The ligand transfer F* + AlCl(CH3)2 → Cl* + AlF(CH3)2, which hands Cl to a top Mg atom (originally bonded to 5 F) on MgF₂ surface with (110) orientation (1.58 nm² cell) was studied in rev-vdW-DF2//r²SCAN+rVV10 (remark: not checked against measurements), where its relative energy of the most stable bound configuration found, referenced to the separated reactants equals -1.78 eV.
antipolar orthorhombic (Pbca) ZrO2 with Ga on 6.25% of the cation sites and compensating vacancies on 1.56% of the O sites (clamped to the polar phase's (111) plane at 0% biaxial strain, in its own lowest orientation, one quasi-random Zr30Ga2O63 cell) was studied in HSE06 on r²SCAN+rVV10 geometries (remark: not checked against measurements), where its offset of the highest occupied level from that of the polar Pca2_1 film, aligned at the anions equals -0.03 eV and its conduction-band-minimum shift from the polar Pca21 film's value, anion-aligned equals 0.05 eV.
An O atom (bonded to 1 In and 3 Zn; to 1 In and 2 Zn without the defect; 2.78 Å from the defect) at interstitial H (charge -1; as a hydroxyl; nearest metals Zn at 2.4 Å, Zn at 2.4 Å, Zn at 2.6 Å, Zn at 2.8 Å and In at 2.9 Å) in amorphous indium-zinc oxide (1:5 In:Zn) was studied in r2SCAN (remark: such values missed their lab check; a learned potential made the glass; it may ionize in a larger cell; metals trap two of the electrons, and in HSE06 such forms are almost never as stable as charge +1), where its ¹⁷O quadrupolar coupling constant C_Q equals 2.65 MHz and its electric field gradient asymmetry parameter equals 0.36.
Within r²SCAN ΔSCF on r²SCAN+rVV10 geometries, a C atom (bonded to 3 H and Si; one of 3 alike) of intact adsorbed SiMe3Cl on bare 4H-SiC(112̄0) (coverage 0.93 per nm²) (remark: not checked against measurements; at best metastable, as a reacted form is lower) is found to have a C 1s core-electron binding energy shift (ΔCEBE) from the C site with 3 H and one Si as bonded neighbours in an isolated SiMe3Cl molecule of 0.04 eV, an initial-state term of the C 1s BE shift, ref. C bonded to 3 H and Si in gaseous SiMe3Cl of 1.29 eV and a ΔBE_FS(C 1s) vs. C bonded to 3 H and Si in gas-phase (CH3)3SiCl of -1.25 eV.
Within rev-vdW-DF2, SiI₃CH₃* → CH₃* + SiI₃* on hex. MoSi₂(101̄1) (Si-term.) (remark: not checked against measurements; the surface itself rearranges; an adsorbate has partly split) is found to have a reaction energy E_rxn, non-interacting separate adsorbates of -0.97 eV.
Bi_5/β-Si₃N₄(101̄0), NH₂ density 4.5 nm⁻², NH density 4.5 nm⁻² (unreacted with the surface) was studied in PBEsol (remark: the same calculation in r2SCAN+rVV10 missed its lab check), where its energy difference between heaped or upright and flat-lying structures (former minus latter) equals -1.16 eV.
Within r²SCAN+rVV10, the band of the O-H stretch of hydrogen-bonded OH bonded to Si (the lower in wavenumber of 2 such; one mode per cell) at the reacting site after the step Hf-O-H* + GaMe3 → Hf-O-GaMe2* + CH4 (earlier: HfCl4 binds at O-H and loses Cl as HCl, then H2O replaces the grafted group's Cl with OH, releasing HCl (three times)) on hydroxylated α-cristobalite SiO₂(101) (single silanols, 4.9 OH/nm²) (1.6 nm² cell) (remark: such values missed their lab check in r2SCAN+rVV10; the product may have lower forms) is found to have a harmonic frequency of 3046 cm^-1 and a vibrational wavenumber in the harmonic approximation with hydrogen exchanged for deuterium of 2232 cm^-1.
Within rev-vdW-DF2, the band of the O-H stretch of OH bonded to In and Zr (mixed with the O-H stretch of OH bonded to Ga; one mode per cell) at the reacting site after the step O-ZrCl3* + H2O → O-ZrCl2(OH)* + HCl (earlier: ZrCl4 binds at O-H and loses Cl as HCl) on a-InGaZnO₄ surface at a coverage of 6.9 OH/nm² (1.2 nm² cell) (remark: not checked against measurements; one small patch, and a learned potential made the glass; other bonds also changed, which the equation doesn't show; the product may have lower forms) is found to have an integrated IR absorption intensity per cell, polarised along the surface normal of 0.4 km/mol.
Within r²SCAN+rVV10//rev-vdW-DF2, the reaction Ru(dmbd)(CO)3* → Ru(CH3C(CH2)C(CH2)CH2)(CO)3* + H* on Al-terminated RuAl(100) precovered with 14.9 Al per nm² (1.61 nm² cell, dmbd: 2,3-dimethylbutadiene) (remark: the same calculation in rev-vdW-DF2 missed its lab check on clean surfaces' barriers; the surface itself rearranges; an adsorbed state may be short-lived; the barrier may be far too high, as the path may not begin at the reactant's lowest pose; the layer is metastable; DFT didn't follow the whole path) is found to have an energy barrier for the surface reaction from the adsorbed initial state of 1.49 eV.
The F_{O} defect in hexagonal germanium oxide (net spin 0 μB at charge +1 and 1 μB at charge 0) was studied in DD-r²SCAN (remark: one charge is never the lowest (negative U)), where its ε(+/0) − Ev equals 5.98 eV and its Ec − ε(+/0) equals 1.84 eV.
A surface Hf atom (bonded to 6 O, and to F of the adsorbate; 0.9 Å below the adsorbate-free surface's top heavy atom; one of 3 alike) beside reacted SF4 (split into F3S (on Hf and O) and F (on Hf)) on clean m-HfO₂(1̄11) (coverage 0.76 per nm²) was studied in r²SCAN on r²SCAN+rVV10 geometries (remark: other products may be lower), where its ground-state Bader charge of Hf equals 2.63 e, its Q_Bader of Hf (final state, incl. core-hole charge) equals 2.78 e and its highest minus lowest initial-state Hf 4f7/2 core-level shift (CLS) among like atoms equals 0.33 eV.
Within r²SCAN+rVV10, a single B adatom on clean GaN(101̄0) (remark: not checked against measurements; one such structure, met by chance) is found to have an adsorption energy of the atom from vacuum, after it has incorporated into or reconstructed the surface of -7.023 eV.
[Ti(C₆H₄O₂)₂(OH)₂]²⁻(aq) (distorted octahedral, singlet, ligand bound by 4 phenolic O; ligand, in any protonation state: catecholate) was studied in B3LYP-D4/C-PCM with no outer waters, where its O-H bond distance (most positive H) equals 0.968 angstrom, its vibrational ZPE equals 521.2 kJ mol⁻¹ and its number of atoms directly bonded to the titanium atom equals 6.
the metathesis reaction ReCl₅ + SiH₂Cl₂ → ReHCl₄ + SiHCl₃ in the gas phase was studied in transition-state theory with Eckart tunneling on r²SCAN-D4//ωB97X-D3(BJ) (remark: not checked against measurements; strong spin-orbit coupling is left out), where its log10(k∞/cm³ molecule⁻¹ s⁻¹) at 100 °C equals -23.0, its log10(k∞/cm³ molecule⁻¹ s⁻¹) at 200 °C equals -21.3, its log10(k∞/cm³ molecule⁻¹ s⁻¹) at 300 °C equals -20.2 and its log10(k∞/cm³ molecule⁻¹ s⁻¹) at 400 °C equals -19.4.
the reaction CHCCHCCH* → CHCCHCC* + H* on Ir(100) was studied in rev-vdW-DF2 (remark: not checked against measurements), where its reaction energy E_rxn, non-interacting separate adsorbates equals 0.27 eV.
Within RPBE//r²SCAN+rVV10, the reaction Cl* + H* → HCl(g) (recombinative desorption) at two bonded surface atoms (Al-Cl and As-H) on otherwise clean AlAs(110) (1.36 nm² cell) (remark: r2SCAN+rVV10 missed its lab check on barriers) is found to have a barrier height ΔE‡ of 1.44 eV, a reverse activation barrier Ea,r with respect to the adsorbed products of 0.18 eV and an overall barrier Eb (biggest climb from any state to a downstream state, up to and including desorption) of 1.44 eV.
A Zn atom (bonded to 3 O; to 4 O without the defect; 2.13 Å from the defect) at an O vacancy with one H 4.1 Å away (charge -1; as H on metal; the missing O was bonded to 1 In and 3 Zn; the metals nearest to the vacant site are In at 1.4 Å, Zn at 1.8 Å, Zn at 2.1 Å, Zn at 2.7 Å and Zn at 3.3 Å) in amorphous indium-zinc oxide (1:3 In:Zn) was studied in LAK on r²SCAN geometries (remark: such values missed their lab check; a learned potential made the glass; it may ionize in a larger cell; metals trap two of the electrons, and in HSE06 such forms are almost never as stable as charge +1), where its C_Q(⁶⁷Zn) equals 28.0 MHz.
Within r²SCAN+rVV10, 5-atom zinc cluster on an unsupported MoS₂ monolayer with one out of 16 upper-layer S atoms missing (lowest heaped or upright form) is found to have a minimum Zn–Zn distance within the cluster of 2.47 angstrom, a d_min(Mo_surf) of 2.71 angstrom, a net Bader charge of the cluster of 0.69 e, a net Hirshfeld spin moment of the cluster of 0.2 μB and a binding energy of the cluster to the surface, relative to the free cluster in the same frozen geometry (positive if bound) of 3.90 eV.
Within r2SCAN, a Zn atom (bonded to 4 O; 2.86 Å from the defect) at an O vacancy holding one H (charge +1; as H on metal; the missing O was bonded to 2 In and 2 Zn; nearest metals Zn at 1.8 Å, In at 2.2 Å, In at 2.2 Å, Zn at 2.9 Å and Zn at 3.5 Å) in amorphous In-Ga-Zn-O (In:Ga:Zn = 5:1:3) (remark: not checked against measurements; a learned potential made the glass; without the cell's charged background, about 0.2 eV higher per unit of positive charge; with the core hole its sign may differ) is found to have an initial-state Zn 1s core-level binding energy shift relative to the Zn average in the defect-free film of 0.28 eV and a change in the atom's initial-state Zn 1s binding energy on introducing the defect of 0.11 eV.
the reaction Rh(acac)(cod)* → Rh(CH3C(O)CHC(CH2)O)(cod)* + H* on Rh(111) precovered with 11.4 Al per nm² (1.57 nm² cell, acac: acetylacetonate, cod: 1,5-cyclooctadiene) was studied in r²SCAN+rVV10//rev-vdW-DF2 (remark: the same calculation in rev-vdW-DF2 missed its lab check on clean surfaces' barriers; a bond is so stretched that an adsorbate may be little more than its pieces; the layer has a lower arrangement that the search missed; the surface itself rearranges; the search may have missed a lower arrangement of the layer; the slab's lower magnetic state isn't used), where its energy barrier for the surface reaction from the adsorbed initial state equals 1.33 eV.
Within r²SCAN+rVV10, P/1T-HfS₂ monolayer (single adatom) is found to have a d_min(adatom–S) at the lowest-energy adsorption site of 2.09 angstrom, a height above the topmost atom of the clean surface at the most stable adsorption site of 1.49 angstrom, a Bader charge at the lowest-energy site of 0.18 e and an adatom local spin magnetic moment, magnitude, by Hirshfeld analysis at the energetically most favourable site of 0.69 μB.
Within rev-vdW-DF2, the reaction CO* → C* + O* on Hf/N-terminated HfN(100) (remark: not checked against measurements) is found to have a reaction energy E_rxn, non-interacting separate adsorbates of -0.11 eV.
gaseous AcOtBu (name: tert-butyl acetate) was studied in binary-encounter-Bethe (BEB) theory on G0W0 levels//ωB97X-D3(BJ) (remark: not checked against measurements), where its electron impact energy at maximum σ_ion equals 80 eV.
A vanadium interstitial defect in α-calcium difluoride (in the lowest form on its migration path) was studied in r2SCAN (remark: depends on the cell's size; the supercell may bias an open shell's anisotropy; not checked against measurements), where its lowest eigenvalue of the elastic dipole tensor in charge state +2, with the Fermi level at the VBM (positive for lattice expansion) equals 8.9 eV, its second-largest principal value of the elastic dipole tensor Pij at q = +2 with the Fermi level at the valence band edge (positive sign for expansion) equals 8.9 eV and its P1 in the +2 charge state for EF = Ev (elastic dipole principal values ordered P1 ≥ P2 ≥ P3, positive for dilatation of the crystal) equals 16.4 eV.
A Ga atom (bonded to 4 O; 3.05 Å from the defect) at interstitial H (charge +1; as a hydroxyl; nearest metals Ga at 2.4 Å, Ga at 2.5 Å, Ga at 2.5 Å, Zn at 3.0 Å and Ga at 3.1 Å) in amorphous gallium-zinc oxide (5:1 Ga:Zn) was studied in LAK on r²SCAN geometries (remark: such values missed their lab check; a learned potential made the glass), where its ⁷¹Ga NMR quadrupolar coupling parameter C_Q equals -11.5 MHz.
the reaction AlH(CH3)2* → Al(CH3)2* + H* on Al/Ni-terminated NiAl(110) precovered with 3.2 CH2CHCH2 per nm² (0.94 nm² cell) was studied in RPBE//rev-vdW-DF2, where its energy barrier for the surface reaction from the adsorbed initial state equals 0.26 eV, its saddle-point energy with respect to the gaseous reactant equals -0.19 eV and its transition-state energy relative to that on the clean surface, both referenced to the gas phase equals 0.82 eV.
A Ga atom (bonded to 5 O; 3.32 Å from the defect) at an O vacancy holding one H (charge -1; as H on metal; the missing O was bonded to 3 Ga; nearest metals Ga at 1.5 Å, Ga at 1.7 Å, Ga at 2.0 Å, Ga at 3.1 Å and Ga at 3.3 Å) in amorphous Ga2O3 was studied in HSE06 on r²SCAN geometries (remark: such values missed their lab check; a learned potential made the glass; metals trap two of the electrons), where its ⁷¹Ga NMR quadrupolar coupling parameter C_Q equals -11.4 MHz.
Within HSE06 ΔSCF on r²SCAN geometries, an O atom (neighbours Ga at 1.78 Å (which has 4 O), Ga at 1.86 Å (5 O); 2.41 Å from the defect) at an O vacancy (charge +2; the missing O was bonded to 3 Ga; nearest metals Ga at 1.9 Å, Ga at 2.2 Å, Ga at 2.8 Å, Ga at 3.0 Å and Ga at 3.3 Å) in amorphous indium-gallium oxide (1:5 In:Ga) (remark: not checked against measurements; a learned potential made the glass; includes a lasting rearrangement of the glass; without the cell's charged background, about 0.2 eV higher per unit of positive charge) is found to have an O 1s chemical shift in binding energy, referenced to the average of all O sites in the defect-free film of -1.12 eV.
a near-interface Ga dangling bond backed by three N, Si₃N₄ on GaN(11̄00) (0.6 Å into the GaN from interface 1) was studied in HSE06 (remark: one site in one model), where its net spin magnetic moment in charge state -1 equals 0.00 μB, its shortest bond length of the Ga atom, to N, charge state -1 equals 2.084 angstrom and its IAO charge on the gallium atom (q = -1) equals 0.36 e.
Within RPBE//r²SCAN+rVV10, the reaction La(CH3COO)* + Cl* + CH3COOH(g) → La(CH3COO)2* + HCl(g) at a top La atom (originally bonded to 8 Cl) on LaCl3(10-10) (1.96 nm² cell) (remark: not checked against measurements) is found to have a reaction energy of the ligand's uptake of 0.18 eV.
The band of the Hf-Cl stretch of Cl bonded to Hf (mixed with the motion of the slab's own bonds; the lower in wavenumber of 2 such; 2 modes per cell) at the reacting site before the step HfCl3* → HfCl2* + Cl* (earlier: HfCl4 dissociates at its bond to Cl) on bare Si(100), with buckled dimers (p(2×2)) (1.2 nm² cell) was studied in PBEsol (remark: not checked against measurements; less sure, as it couples to atoms that were held), where its integrated IR absorption intensity per cell, polarised along the surface normal equals 1.3 km/mol.
Within TASK on r²SCAN geometries, diamond (Fd-3m) with Ge on 1.56% of the C sites (2.8×10²¹ cm⁻³) (periodic array of neutral dopants, at the undoped r2SCAN lattice, no spin-orbit coupling) (remark: not checked against measurements) is found to have an impurity scattering potential for electrons (rms matrix element times cell volume) at q = 0.88 Å⁻¹ and 0.00 eV from the conduction band edge of 17 eV Å³.